| Crystal | Symmetry | Functional | Energy of formation [eV per atom] |
|---|---|---|---|
| Cs₂AmBr₆ | #164 | r2SCAN+rVV10 | -1.8 |
| Nb₅VMo₆ | #71 | r2SCAN meta-GGA | -0.1 |
| KNiOs₂O₈ | #12 | r2SCAN+U | -1.3 |
| Sr3Pd3Sb | Cmcm | r2SCAN meta-GGA | -0.8 |
| Ag2ZrF6 | P21/c | r2SCAN meta-GGA | -2.7 |
| C4H8Cl4O2Re | C2/c | r2SCAN+rVV10 | -0.5 |
| RbCrGeS₃ | #11 | r2SCAN meta-GGA | -1.0 |
| inverse Heusler Fe₂CoSi | - | r2SCAN meta-GGA | -0.3 |
| NiTa4Te4 | Pbam | r2SCAN+rVV10 | -0.4 |
| CaNiCN | #129 | r2SCAN meta-GGA | -0.6 |
| Tl₃Nd₂PmSe₆ | #12 | r2SCAN+rVV10 | -1.6 |
| Sr₂PdCu₄Si₃ | #115 | r2SCAN meta-GGA | -0.3 |
| Mn2FeGa | Fm-3m | r2SCAN meta-GGA | -0.1 |
| Bi₂Se₂ICl | #156 | r2SCAN+rVV10 | -0.6 |
| BaCa₂Al | #99 | r2SCAN meta-GGA | -0.1 |
| TaMn₂Pt | #123 | r2SCAN meta-GGA | -0.4 |